DFT results

When ScZr2P (010) [Cmcm, No. 63] (film 10.4 angstroms in thickness) is calculated with HSE06, the work function φ is 3.8 eV.

We ran PBEsol on InAu2Sb (11-20) [R-3m, No. 166] (film 6.3 angstroms in thickness) (remark: doubtful: the cell's symmetry or starting geometry may have kept it from a lower structure) and found that its work function φ is 4.8 eV.

When Ag2In3Bi (110) [Fmm2, No. 42] (film 4.9 angstroms in thickness) is calculated with r2SCAN (remark: doubtful), the work function φ is 4.3 eV.

We ran HSE06 on Sc3Zr (11-20) [P-6m2, No. 187] (film 9.8 angstroms in thickness) and found that its work function φ is 3.2 eV.

When a (100) slab of Ta4Cr (thickness ≈ 7 Å, indexed as {210} in the underlying cubic cell, Hf substituted for the outermost Ta) is calculated with HSE06, the work function φ is 3.6 eV.

We ran LDA on Zr2ZnIn (100) [I4/mmm, No. 139] (film 6.5 angstroms in thickness) and found that its work function φ is 4.0 eV.

We ran r2SCAN on a (110) slab of Mg8La (thickness ≈ 14 Å, indexed as {100} in the underlying cubic cell, Ca substituted for the outermost Mg) and found that its work function φ is 3.2 eV.

We ran PBEsol on a (001) slab of LaAu (about 9 Å thick, with silver in place of the outermost gold) and found that its work function φ is 2.9 eV.

We ran MS1 on the (10-10) surface of RhPd2In6 [P-3m1] (7.8 Å film) and found that its work function φ is 4.1 eV.

When the (100) surface of La2Ir2Cu [Immm] (6.4 Å film) is calculated with PBEsol, the work function φ is 3.2 eV.

When Ti2Al (10-10) [P-62m, No. 189] (film 17.3 angstroms in thickness) is calculated with SG4, the work function φ is 3.4 eV.

We ran HSE06 on Co3Pt5 (110) [P4/mmm, No. 123] (film 3.8 angstroms in thickness) and found that its work function φ is 5.2 eV.